Calculated properties

Compound	Symmetry	System	Functional	Result
LaPdZnGa2	I-4m2	-	DFT (PBEsol)	electronic density of states near the Fermi level (within about 0.2 eV) 0.686 states/eV per atom
Ca2AgCu4As3	P-4m2	neutral Ca vacancy, 30-atom cell	optPBE-vdW	electronic density of states near the Fermi level (within about 0.4 eV) 0.304 states/eV per atom
HfTiSnSe2S4	Cm	-	r2SCAN+D3(BJ)	me* 0.76 m₀
Cu2NiRu6	Immm	-	PET-OMat-S (machine-learned potential)	speed of sound (shear waves, polycrystal) 3.210 km/s; θD^el 452.3 K
NbRu2Al	P4/mmm	(110) surface, 6.5 Å film	r2SCAN+rVV10	electronic density of states near the Fermi level (within about 0.2 eV) 0.707 states/eV per atom
Al2Co2RhRuTi2	P-4m2	-	DFT (r2SCAN)	magnetic moment 0.12 μB per atom
CoHfNiZr	Amm2	(1 1 0) slab, 5.0 Å thick	hybrid DFT (HSE06)	workfunction 3.87 eV
WAg	Cmme	(100) surface, 9.4 Å film	DFT (PBEsol)	surface formation energy 2.13 J/m2
Ga8As7Sb	P3m1	neutral As vacancy (site 4 of 7), 48-atom cell, from the pure elements	PET-OMat-S (machine-learned potential)	ΔEf 2.92 eV
Ag3AlSn4Sr2	C222	point defect Eu(Sr), site fraction 1/6	SOGGA	electronic density of states near the Fermi level (within about 0.4 eV) 0.490 states/eV per atom; near-EF spin polarization 46.30 %; net spin magnetic moment per cell 6.867 μB; largest on-site spin moment 6.573 μB
RhPt5Pd4	P4/mmm	-	DFT (PBEsol)	single-crystal elastic constant C33 318.2 GPa; single-crystal elastic constant C44 92.43 GPa; ν_VRH 0.365; polycrystalline P-wave velocity 4.572 km/s; speed of sound (shear waves, polycrystal) 2.110 km/s; θD^el 289.2 K
AlIn2P3	Cmc2_1	(1 1 0) slab, 8.0 Å thick	hybrid DFT (HSE06)	theoretical smallest valence-to-conduction band gap at the same k-point 2.532 eV